First-principles data

| Formula | Case | Theory | Remark | Barrier height ΔE‡ referenced to the adsorbed reactant state [eV] | Energy of the transition state with respect to the infinitely separated reactants [eV] | Overall E_a (max. rise from any state to a later state) [eV] |
|---|---|---|---|---|---|---|
| clean, OH-free siloxane surface of α-quartz SiO2(0001) | reaction Ta(NMe2)5 → Ta(NMe2)4* + NMe2* (dissociative adsorption), simulation box cross-sectional area: 1.44 nm2 | RPBE//r²SCAN+rVV10 | r2SCAN+rVV10 missed its lab check on barriers; may be largely strain | 4.86 | 5.30 | 5.30 |